First-principles data

Formula	Symmetry	Case	Theory	Result
In2Ge2O7	P4_32_12	-	PBEsol	frequency of the lowest Γ-point optical mode (negative values denote imaginary frequencies) 60.35 cm⁻¹; average high-frequency dielectric constant 4.312; polarization-averaged long-wavelength refractive index 2.076; birefringence n_∥ − n_⊥ relative to the optic axis 0.009
Sc2BiS	R-3m	-	LDA	frequency of the lowest Γ-point optical mode (negative values denote imaginary frequencies) 135.2 cm⁻¹
AmOBr	-	sheet, +0.75% biaxial strain in its plane	r²SCAN	frequency of the lowest Γ-point optical mode (negative values denote imaginary frequencies) 61.62 cm⁻¹
Sn4Au2La3	C2/m	-	PBEsol	frequency of the lowest Γ-point optical mode (negative values denote imaginary frequencies) 34.27 cm⁻¹
AlCu3Ta	Cmcm	-	PBEsol	frequency of the lowest Γ-point optical mode (negative values denote imaginary frequencies) 61.34 cm⁻¹
C12H4F4Cl2O2	P-1	-	PET-MAD-S 1.6+D3(BJ) (machine-learned potential)	frequency of the lowest Γ-point optical mode (negative values denote imaginary frequencies) 38.63 cm⁻¹
W5TaNi2	P-4m2	-	EAM (force field)	frequency of the lowest Γ-point optical mode (negative values denote imaginary frequencies) 95.84 cm⁻¹
WSr3Se6	C2/m	-	PET-MAD-S 1.6 (machine-learned potential)	frequency of the lowest Γ-point optical mode (negative values denote imaginary frequencies) -76.06 cm⁻¹
Ta2Nb3	I4/mmm	-	HSEsol	frequency of the lowest Γ-point optical mode (negative values denote imaginary frequencies) 54.88 cm⁻¹
ZrSn2S6	-	sheet	r²SCAN	frequency of the lowest Γ-point optical mode (negative values denote imaginary frequencies) 32.16 cm⁻¹
CdHgSn2S4	I-42m	-	MACE-MPA-0 (machine-learned potential)	frequency of the lowest Γ-point optical mode (negative values denote imaginary frequencies) 28.50 cm⁻¹
Ru4Zr2HfGe4	Immm	-	PBEsol	frequency of the lowest Γ-point optical mode (negative values denote imaginary frequencies) 60.60 cm⁻¹
RuCs2Cl5Br	I4mm	-	PET-OMat-S (machine-learned potential)	frequency of the lowest Γ-point optical mode (negative values denote imaginary frequencies) 39.36 cm⁻¹
Ti2CSb	P63/mmc	-	PET-OMat-S (machine-learned potential)	frequency of the lowest Γ-point optical mode (negative values denote imaginary frequencies) 79.81 cm⁻¹
RbHSe	P21/m	-	PBEsol	frequency of the lowest Γ-point optical mode (negative values denote imaginary frequencies) 24.90 cm⁻¹; average high-frequency dielectric constant 3.204; polarization-averaged long-wavelength refractive index 1.790
CdK2GeO4	I-4	-	r²SCAN	frequency of the lowest Γ-point optical mode (negative values denote imaginary frequencies) 78.85 cm⁻¹
Ag5MgSr	I-4m2	-	HSE06	frequency of the lowest Γ-point optical mode (negative values denote imaginary frequencies) 61.73 cm⁻¹
AlNi2Mn	P4/mmm	-	PBEsol	frequency of the lowest Γ-point optical mode (negative values denote imaginary frequencies) 196.8 cm⁻¹
Pd3Ru	Pm-3m	-	PBEsol	frequency of the lowest Γ-point optical mode (negative values denote imaginary frequencies) 162.9 cm⁻¹
ScKSSe	R3m	-	MACE-MPA-0 (machine-learned potential)	frequency of the lowest Γ-point optical mode (negative values denote imaginary frequencies) 101.9 cm⁻¹
ZnRu4Mo3	R-3m	-	PET-OMat-S (machine-learned potential)	frequency of the lowest Γ-point optical mode (negative values denote imaginary frequencies) 54.40 cm⁻¹
AuCuBa4Sb2	P4/mmm	-	BEEF-vdW	frequency of the lowest Γ-point optical mode (negative values denote imaginary frequencies) 38.56 cm⁻¹
AlNiPt2Co2	C2/m	-	EAM (force field)	frequency of the lowest Γ-point optical mode (negative values denote imaginary frequencies) 80.78 cm⁻¹
NiPt8	I4/mmm	-	EAM (force field)	frequency of the lowest Γ-point optical mode (negative values denote imaginary frequencies) 80.98 cm⁻¹
NbSc2Mg2	I4/mmm	-	PET-MAD-S 1.6 (machine-learned potential)	frequency of the lowest Γ-point optical mode (negative values denote imaginary frequencies) 99.40 cm⁻¹
Zr3C2	P4/mbm	-	PBEsol	frequency of the lowest Γ-point optical mode (negative values denote imaginary frequencies) 155.4 cm⁻¹
Pb3Mg3Se5Te	P3m1	-	PET-OMat-S+D3(BJ) (machine-learned potential)	frequency of the lowest Γ-point optical mode (negative values denote imaginary frequencies) -32.08 cm⁻¹
SnGa2PtO6	R3	-	PBEsol	frequency of the lowest Γ-point optical mode (negative values denote imaginary frequencies) -108.0 cm⁻¹
CoPd4In	Cmmm	-	PET-OMat-S (machine-learned potential)	frequency of the lowest Γ-point optical mode (negative values denote imaginary frequencies) 112.5 cm⁻¹
kesterite ZnAg2SiS4	-	-	r²SCAN	frequency of the lowest Γ-point optical mode (negative values denote imaginary frequencies) 37.54 cm⁻¹
AuRh6Cr	P4/mmm	-	r²SCAN	frequency of the lowest Γ-point optical mode (negative values denote imaginary frequencies) 104.9 cm⁻¹
W2Nb3	I4/mmm	-	PBEsol	frequency of the lowest Γ-point optical mode (negative values denote imaginary frequencies) 86.73 cm⁻¹